Q: What does HSE06 give for F on O's site next to N on O's site in α-Al2O3 in R-3c (charge -1, spin 1/2, about C1 symmetry, nucleus: O with 4 Al at 1.83 to 1.95 Å, 1.88 Å from the atom with the most spin) (remark: this charge is never the stable one)?
A: The principal ¹⁷O hyperfine value (smallest in size) is -93.9 MHz, the principal ¹⁷O hyperfine value (middle in size) is -94.1 MHz, the principal ¹⁷O hyperfine value (largest in size) is -111 MHz and the core-polarization part of the isotropic ¹⁷O hyperfine coupling is 2.70 MHz.

Task: estimate the HSE06 result for Na on Mg's site next to a vacancy of O in MgO in Fm-3m (charge 0, spin 1/2, about C4v symmetry, nucleus: O with 6 Mg at 2.09 to 2.11 Å, 6.33 Å from the atom with the most spin, mean of 4 alike).
Answer: principal ¹⁷O hyperfine value (smallest in size) -1.07 MHz, principal ¹⁷O hyperfine value (middle in size) -1.10 MHz, principal ¹⁷O hyperfine value (largest in size) -1.46 MHz and core-polarization part of the isotropic ¹⁷O hyperfine coupling 0.04 MHz

Q: What does HSE06 give for the lanthanum–vacancy complex (La_Hf–V_O) in hafnon (hafnium orthosilicate) (charge 0, spin 1/2, about Cs symmetry, nucleus: O with 1 Si at 1.64 Å and 2 Hf at 2.11 to 2.32 Å, 3.29 Å from the atom with the most spin, mean of 2 alike) (remark: this charge is never the stable one)?
A: The principal ¹⁷O hyperfine value (smallest in size) is -2.82 MHz, the principal ¹⁷O hyperfine value (middle in size) is -2.98 MHz, the principal ¹⁷O hyperfine value (largest in size) is -8.36 MHz and the core-polarization part of the isotropic ¹⁷O hyperfine coupling is 1.25 MHz.

Task: estimate the HSE06 result for the fluorine–vacancy complex (F_O–V_O) in alpha-quartz germania (charge 0, spin 1/2, about C1 symmetry, nucleus: O with 2 Ge at 1.76 to 1.77 Å, 4.38 Å from the atom with the most spin) (remark: this charge is never the stable one).
Answer: principal ¹⁷O hyperfine value (smallest in size) -65.6 MHz, principal ¹⁷O hyperfine value (middle in size) -65.7 MHz, principal ¹⁷O hyperfine value (largest in size) -79.1 MHz and core-polarization part of the isotropic ¹⁷O hyperfine coupling 2.27 MHz

Q: What does HSE06 give for cobalt substituting for tin (Co_Sn) in rutile stannic oxide in P42/mnm, no. 136 (charge +1, spin 1, about C2v symmetry, nucleus: O with 1 Co at 1.91 Å and 2 Sn at 2.09 to 2.11 Å, 1.91 Å from the atom with the most spin, mean of 4 alike) (remark: the ground state is unsure)?
A: The principal ¹⁷O hyperfine value (smallest in size) is -0.75 MHz, the principal ¹⁷O hyperfine value (middle in size) is 7.43 MHz, the principal ¹⁷O hyperfine value (largest in size) is -18.1 MHz and the core-polarization part of the isotropic ¹⁷O hyperfine coupling is 2.03 MHz.

Q: What does HSE06 give for the aluminum–aluminum complex (Al_Hf–Al_Hf) in m-hafnia (charge -1, spin 1/2, about C1 symmetry, nucleus: O with 1 Al at 1.85 Å and 2 Hf at 2.17 to 2.20 Å, 2.38 Å from the atom with the most spin) (remark: this charge is never the stable one)?
A: The principal ¹⁷O hyperfine value (smallest in size) is -11.7 MHz, the principal ¹⁷O hyperfine value (middle in size) is -12.0 MHz, the principal ¹⁷O hyperfine value (largest in size) is -107 MHz and the core-polarization part of the isotropic ¹⁷O hyperfine coupling is 26.7 MHz.

Task: estimate the HSE06 result for the aluminum–vacancy complex (Al_Zr–V_O) in monoclinic zirconium dioxide in P21/c, no. 14 (charge +2, spin 1/2, on the O site with 3 Zr at a mean 2.09 Å, about C1 symmetry, nucleus: O with 3 Zr at 2.02 to 2.23 Å, 2.58 Å from the atom with the most spin).
Answer: principal ¹⁷O hyperfine value (smallest in size) -5.58 MHz, principal ¹⁷O hyperfine value (middle in size) -5.96 MHz, principal ¹⁷O hyperfine value (largest in size) -33.2 MHz and core-polarization part of the isotropic ¹⁷O hyperfine coupling 7.51 MHz

Task: estimate the HSE06 result for Hf on Si's site next to Zr on Si's site in alpha-quartz SiO2 in P3221 (charge -1, spin 1/2, about C1 symmetry, nucleus: O with 1 Hf at 1.92 Å and 1 Zr at 1.98 Å, 1.98 Å from the atom with the most spin) (remark: a lower, rearranged state exists).
Answer: principal ¹⁷O hyperfine value (smallest in size) 5.76 MHz, principal ¹⁷O hyperfine value (middle in size) 7.59 MHz, principal ¹⁷O hyperfine value (largest in size) -23.5 MHz and core-polarization part of the isotropic ¹⁷O hyperfine coupling 5.44 MHz

Q: What does HSE06 give for the lanthanum–yttrium complex (La_Zr–Y_Hf) in HZO in Pc, no. 7 (polar orthorhombic phase, Hf and Zr in alternate (001) planes, charge -1, spin 1/2, about C1 symmetry, nucleus: O with 1 O at 2.08 Å, 2 Hf at 2.19 to 2.34 Å and 2 Zr at 2.21 to 2.27 Å, 2.08 Å from the atom with the most spin) (remark: this charge is never the stable one)?
A: The principal ¹⁷O hyperfine value (smallest in size) is -6.24 MHz, the principal ¹⁷O hyperfine value (middle in size) is -6.64 MHz, the principal ¹⁷O hyperfine value (largest in size) is -201 MHz and the core-polarization part of the isotropic ¹⁷O hyperfine coupling is 55.5 MHz.

Task: estimate the HSE06 result for the hafnium–zinc complex (Hf_In–Zn_Ga) in IGZO in P2/m, no. 10 (Ga and Zn ordered in rows, charge +1, spin 1/2, on the In site with 6 O at a mean 2.19 Å, about Cs symmetry, nucleus: O with 3 Zn at 1.97 to 1.98 Å and 1 Ga at 1.99 Å, 2.65 Å from the atom with the most spin).
Answer: principal ¹⁷O hyperfine value (smallest in size) 2.52 MHz, principal ¹⁷O hyperfine value (middle in size) 2.53 MHz, principal ¹⁷O hyperfine value (largest in size) -29.5 MHz and core-polarization part of the isotropic ¹⁷O hyperfine coupling 8.91 MHz

Q: What does HSE06 give for copper substituting for lanthanum (Cu_La) in hexagonal lanthana in P-3m1, no. 164 (charge +1, spin 1/2, about C1 symmetry, nucleus: O with 4 La at 2.37 to 2.45 Å, 2.92 Å from the atom with the most spin) (remark: a lower, rearranged state exists)?
A: The principal ¹⁷O hyperfine value (smallest in size) is 1.49 MHz, the principal ¹⁷O hyperfine value (middle in size) is 1.55 MHz, the principal ¹⁷O hyperfine value (largest in size) is -13.8 MHz and the core-polarization part of the isotropic ¹⁷O hyperfine coupling is 4.20 MHz.

Q: What does HSE06 give for ruthenium substituting for titanium (Ru_Ti) in antiferrodistortive STO (charge +1, spin 3/2, about C1 symmetry, nucleus: O with 1 Ru at 1.95 Å, 1 Ti at 1.98 Å and 2 Sr at 2.68 to 2.69 Å, 1.95 Å from the atom with the most spin) (remark: some of the distortion may be the host's own)?
A: The principal ¹⁷O hyperfine value (smallest in size) is 4.79 MHz, the principal ¹⁷O hyperfine value (middle in size) is -5.35 MHz, the principal ¹⁷O hyperfine value (largest in size) is -5.45 MHz and the core-polarization part of the isotropic ¹⁷O hyperfine coupling is 4.59 MHz.

Task: estimate the HSE06 result for vanadium substituting for titanium in anatase titania in I41/amd, no. 141 (charge 0, spin 1/2, about Cs symmetry, nucleus: O with 1 V at 1.77 Å and 2 Ti at 2.05 to 2.07 Å, 1.77 Å from the atom with the most spin).
Answer: principal ¹⁷O hyperfine value (smallest in size) 4.72 MHz, principal ¹⁷O hyperfine value (middle in size) 7.81 MHz, principal ¹⁷O hyperfine value (largest in size) 11.6 MHz and core-polarization part of the isotropic ¹⁷O hyperfine coupling -6.62 MHz

Task: estimate the HSE06 result for the indium–lithium complex (In_Ga–Li_Ga) in beta-gallium(III) oxide (charge -1, spin 1/2, on the Ga site with 4 O at a mean 1.84 Å and the Ga site with 6 O at a mean 2.00 Å, about C1 symmetry, nucleus: O with 1 Ga at 1.98 Å, 1 Li at 2.00 Å and 1 In at 2.17 Å, with the most spin).
Answer: principal ¹⁷O hyperfine value (smallest in size) 85.4 MHz, principal ¹⁷O hyperfine value (middle in size) 87.4 MHz, principal ¹⁷O hyperfine value (largest in size) -308 MHz and core-polarization part of the isotropic ¹⁷O hyperfine coupling 113 MHz

Task: estimate the HSE06 result for the nitrogen–hydrogen complex (N_O–H_i) in cubic yttria (charge -1, spin 1/2, about C1 symmetry, nucleus: O with 4 Y at 2.21 to 2.28 Å, 4.42 Å from the atom with the most spin) (remark: this charge is never the stable one).
Answer: principal ¹⁷O hyperfine value (smallest in size) -11.3 MHz, principal ¹⁷O hyperfine value (middle in size) -11.7 MHz, principal ¹⁷O hyperfine value (largest in size) -21.9 MHz and core-polarization part of the isotropic ¹⁷O hyperfine coupling 2.15 MHz

Task: estimate the HSE06 result for lead substituting for zinc (Pb_Zn) in zinc(II) oxide (charge +1, spin 1/2, about C3v symmetry, nucleus: O with 4 Zn at 1.98 to 2.02 Å, 3.16 Å from the atom with the most spin).
Answer: principal ¹⁷O hyperfine value (smallest in size) -1.54 MHz, principal ¹⁷O hyperfine value (middle in size) -1.54 MHz, principal ¹⁷O hyperfine value (largest in size) -6.80 MHz and core-polarization part of the isotropic ¹⁷O hyperfine coupling 1.20 MHz